VNb3C2P2 (#156)
functional: PET-MAD-S 1.6 (machine-learned potential)
lowest optical phonon frequency at Γ (imaginary shown as negative): 122.7 cm-1